When a bilayer of α-In2Se3-type In2S3 (fourfold side up) on α-In2Se3-type In2S3 (fourfold side down) sliding from AbBcA BaCcB to AbBcA CbAaC stacking (4 GPa out-of-plane compression, bottom-to-top site notation, anions capitalized) is calculated with r2SCAN+rVV10 (remark: not checked against measurements), the absolute value of the vacuum potential step across an isolated α-In2Se3-type In2S3 layer held at this lattice is 1.64 V.